DFT-PBEsol predicts that a neutral germanium vacancy in PdNiGe (P4/nmm) (24-atom cell) has a N(E) within ~0.4 eV of EF of 0.407 states/eV per atom.
SevenNet-0 (machine-learned potential) predicts that W3Re (Pm-3n) has an E_f of -0.1 eV atom⁻¹.
DFT-PBEsol predicts that a (0001)-oriented surface of α-quartz GeO2 (P3221) (5.7 Å film) has an electron affinity (EA) of 6.2 eV.
DFT-PBE predicts that a (110)-oriented surface of Si (7.7 Å film, hydrogen-capped) has a calculated Eg^dir of 1.209 eV. Measurements on bulk Si (Fd-3m) find a smallest direct gap of 3.4 eV (300 K).